## zircon-type hafnium(IV) silicate, defect pair of a substitutional F impurity at the O site and a substitutional F impurity at the O site, charge +1, spin 1/2, about C2 symmetry, nucleus: O with 1 Si at 1.63 Å and 2 Hf at 2.12 to 2.26 Å, 3.49 Å from the atom with the most spin, mean of 2 alike
DD-PBE0 on HSE06 geometries results
remark: this charge is never the stable one
¹⁷O isotropic hyperfine coupling constant: -1.36 MHz
anisotropic ¹⁷O hyperfine coupling constant b (A∥ = a + 2b): -0.56 MHz
eQV_zz/h at the ¹⁷O nucleus: -2.87 MHz
N↑ − N↓ in the atom's Voronoi cell: 0.003 electrons

## alpha-aluminium oxide, defect pair of a substitutional Y impurity at the Al site and a substitutional Ca impurity at the Al site, charge 0, spin 1/2, about C1 symmetry, nucleus: O with 4 Al at 1.85 to 1.99 Å, 2.54 Å from the atom with the most spin
PBEsol on HSE06 geometries results
¹⁷O isotropic hyperfine coupling constant: -4.80 MHz
anisotropic ¹⁷O hyperfine coupling constant b (A∥ = a + 2b): -11.6 MHz
eQV_zz/h at the ¹⁷O nucleus: 1.50 MHz
N↑ − N↓ in the atom's Voronoi cell: 0.070 electrons

## hafnium zirconate (space group Pc), defect pair of a substitutional Si impurity at the Hf site and a substitutional N impurity at the O site, polar orthorhombic phase, Hf and Zr in alternate (001) planes, charge +2, spin 1/2, on the O site with 2 Hf and 2 Zr at a mean 2.19 Å, about C1 symmetry, nucleus: O with 1 N at 1.36 Å, 1 Zr at 2.15 Å and 1 Hf at 2.24 Å, 1.36 Å from the atom with the most spin
r²SCAN on HSE06 geometries results
remark: in a test radical the isotropic part was over 25% off the all-electron value
¹⁷O isotropic hyperfine coupling constant: -34.5 MHz
anisotropic ¹⁷O hyperfine coupling constant b (A∥ = a + 2b): -35.8 MHz

## boron nitride (space group F-43m), defect pair of a substitutional Si impurity at the B site and a substitutional O impurity at the N site, charge +1, spin 1/2, about Cs symmetry, nucleus: O with 2 B at 1.51 Å and 1 Si at 1.66 Å, part of the defect, 2.09 Å from the atom with the most spin
HSE06 results
remark: this charge is never the stable one
¹⁷O isotropic hyperfine coupling constant: -262 MHz
anisotropic ¹⁷O hyperfine coupling constant b (A∥ = a + 2b): -17.0 MHz
eQV_zz/h at the ¹⁷O nucleus: 6.11 MHz
EFG asymmetry parameter η: 0.49
N↑ − N↓ in the atom's Voronoi cell: 0.122 electrons
spin-up minus spin-down s occupation in the atom's PAW sphere: 0.026 electrons

## tetragonal rutile tin(IV) oxide, substitutional Cr impurity at the Sn site, charge 0, spin 1, about D2h symmetry, nucleus: O with 1 Cr at 1.96 Å and 2 Sn at 2.08 Å, 1.96 Å from the atom with the most spin, mean of 4 alike
HSE06 results
¹⁷O isotropic hyperfine coupling constant: 2.52 MHz
anisotropic ¹⁷O hyperfine coupling constant b (A∥ = a + 2b): 1.83 MHz
eQV_zz/h at the ¹⁷O nucleus: 5.99 MHz
EFG asymmetry parameter η: 0.15
N↑ − N↓ in the atom's Voronoi cell: 0.000 electrons
spin-up minus spin-down s occupation in the atom's PAW sphere: -0.001 electrons

## zircon (ZrSiO4), silicon–oxygen divacancy, charge -3, spin 1/2, about Cs symmetry, nucleus: O with 1 Si at 1.62 Å and 2 Zr at 2.15 to 2.25 Å, 2.15 Å from the atom with the most spin
PBEsol on HSE06 geometries results
¹⁷O isotropic hyperfine coupling constant: -33.4 MHz
anisotropic ¹⁷O hyperfine coupling constant b (A∥ = a + 2b): -1.58 MHz
eQV_zz/h at the ¹⁷O nucleus: -2.51 MHz
N↑ − N↓ in the atom's Voronoi cell: 0.019 electrons

## monoclinic gallia, substitutional Li impurity at the Ga site, charge 0, spin 1, on the Ga site with 4 O at a mean 1.84 Å, about C1 symmetry, nucleus: O with 3 Ga at 1.85 to 2.00 Å, 4.93 Å from the atom with the most spin
PBEsol on HSE06 geometries results
¹⁷O isotropic hyperfine coupling constant: -11.3 MHz
anisotropic ¹⁷O hyperfine coupling constant b (A∥ = a + 2b): -15.0 MHz
eQV_zz/h at the ¹⁷O nucleus: 2.45 MHz
N↑ − N↓ in the atom's Voronoi cell: 0.185 electrons

## antiferrodistortive strontium titanium oxide, substitutional Tc impurity at the Ti site, charge +1, spin 1, about C1 symmetry, nucleus: O with 1 Tc at 1.97 Å, 1 Ti at 1.99 Å and 2 Sr at 2.69 to 2.70 Å, 1.97 Å from the atom with the most spin
PBEsol on HSE06 geometries results
remark: some of the distortion may be the host's own
¹⁷O isotropic hyperfine coupling constant: 0.47 MHz
anisotropic ¹⁷O hyperfine coupling constant b (A∥ = a + 2b): 3.98 MHz
eQV_zz/h at the ¹⁷O nucleus: -2.89 MHz
N↑ − N↓ in the atom's Voronoi cell: 0.114 electrons

## monoclinic zirconium oxide, defect pair of an interstitial F atom and a substitutional Al impurity at the Zr site, charge -1, spin 1/2, about C1 symmetry, nucleus: O with 3 Zr at 2.05 to 2.11 Å, 4.6 Å from the atom with the most spin
r²SCAN on HSE06 geometries results
remark: this charge is never the stable one; in a test radical the isotropic part was over 25% off the all-electron value
¹⁷O isotropic hyperfine coupling constant: -6.07 MHz
anisotropic ¹⁷O hyperfine coupling constant b (A∥ = a + 2b): -3.83 MHz

## cubic yttrium(III) oxide, defect pair of a substitutional N impurity at the O site and a substitutional Ca impurity at the Y site, charge -1, spin 1/2, on the Y site with 6 O at a mean 2.28 Å, about C1 symmetry, nucleus: O with 3 Y at 2.21 to 2.27 Å and 1 Ca at 2.38 Å, 3.05 Å from the atom with the most spin
DD-PBE0 on HSE06 geometries results
¹⁷O isotropic hyperfine coupling constant: -3.89 MHz
anisotropic ¹⁷O hyperfine coupling constant b (A∥ = a + 2b): -2.70 MHz
eQV_zz/h at the ¹⁷O nucleus: -1.15 MHz
N↑ − N↓ in the atom's Voronoi cell: 0.015 electrons

## baddeleyite-type hafnium dioxide, defect pair of a substitutional Sc impurity at the Hf site and a substitutional N impurity at the O site, charge +1, spin 1/2, on the O site with 3 Hf at a mean 2.08 Å, about C1 symmetry, nucleus: O with 3 Hf at 2.05 to 2.11 Å, 2.72 Å from the atom with the most spin
PBEsol on HSE06 geometries results
¹⁷O isotropic hyperfine coupling constant: -8.25 MHz
anisotropic ¹⁷O hyperfine coupling constant b (A∥ = a + 2b): -6.29 MHz
eQV_zz/h at the ¹⁷O nucleus: -0.72 MHz
N↑ − N↓ in the atom's Voronoi cell: 0.039 electrons

## bixbyite indium sesquioxide (space group Ia-3), defect pair of a substitutional Zn impurity at the In site and a substitutional Sn impurity at the In site, charge +1, spin 1/2, on the In site with 6 O at a mean 2.19 Å and the In site with 6 O at a mean 2.19 Å, about C1 symmetry, nucleus: O with 3 In at 2.17 to 2.27 Å, with the most spin
DD-PBE0 on HSE06 geometries results
remark: a lower, rearranged state exists
¹⁷O isotropic hyperfine coupling constant: -45.5 MHz
anisotropic ¹⁷O hyperfine coupling constant b (A∥ = a + 2b): -121 MHz
eQV_zz/h at the ¹⁷O nucleus: -12.9 MHz
N↑ − N↓ in the atom's Voronoi cell: 0.810 electrons

## quartz (silicon(IV) oxide) (space group P3_221), defect pair of a substitutional Sn impurity at the Si site and a substitutional P impurity at the Si site, charge 0, spin 1/2, about C1 symmetry, nucleus: O with 1 Si at 1.60 Å and 1 Sn at 2.02 Å, 2.02 Å from the atom with the most spin
DD-PBE0 on HSE06 geometries results
¹⁷O isotropic hyperfine coupling constant: -97.9 MHz
anisotropic ¹⁷O hyperfine coupling constant b (A∥ = a + 2b): -31.5 MHz
eQV_zz/h at the ¹⁷O nucleus: 4.08 MHz
N↑ − N↓ in the atom's Voronoi cell: 0.180 electrons

## sinoite (disilicon dinitride oxide), defect pair of an O-on-N antisite and a substitutional Al impurity at the Si site, charge +1, spin 1/2, about C1 symmetry, nucleus: O with 2 Si at 1.73 Å and 1 Al at 1.85 Å, part of the defect, 2.89 Å from the atom with the most spin
HSE06 results
¹⁷O isotropic hyperfine coupling constant: 1.22 MHz
anisotropic ¹⁷O hyperfine coupling constant b (A∥ = a + 2b): -0.21 MHz
eQV_zz/h at the ¹⁷O nucleus: 5.23 MHz
EFG asymmetry parameter η: 0.65
N↑ − N↓ in the atom's Voronoi cell: -0.002 electrons
Np↑ − Np↓ in the atom's PAW sphere: -0.001 electrons

## hexagonal lanthanum(III) oxide, defect pair of a substitutional Si impurity at the La site and a substitutional Ge impurity at the La site, charge -1, spin 1/2, about C1 symmetry, nucleus: O with 1 Ge at 1.95 Å and 3 La at 2.40 to 2.43 Å, 1.95 Å from the atom with the most spin
r²SCAN on HSE06 geometries results
remark: this charge is never the stable one; in a test radical the isotropic part was over 25% off the all-electron value
¹⁷O isotropic hyperfine coupling constant: -9.39 MHz
anisotropic ¹⁷O hyperfine coupling constant b (A∥ = a + 2b): -8.06 MHz

## B4 zinc monoxide, substitutional Os impurity at the Zn site, charge +3, spin 1/2, about Cs symmetry, nucleus: O with 1 Os at 1.85 Å and 3 Zn at 2.12 to 2.19 Å, 1.85 Å from the atom with the most spin, mean of 2 alike
r²SCAN on HSE06 geometries results
remark: in a test radical the isotropic part was over 25% off the all-electron value
¹⁷O isotropic hyperfine coupling constant: -4.29 MHz
anisotropic ¹⁷O hyperfine coupling constant b (A∥ = a + 2b): -5.71 MHz